Computed values

## Pb3HgTe4 (space group P4/mmm), 8 GPa
GFN1-xTB (tight binding) results
volume per atom: 27.3 Å^3/atom

## Ni2ZrSnO6 (space group R3), non-spin-polarized
DFT-PBEsol results
volume per atom: 10.8 Å^3/atom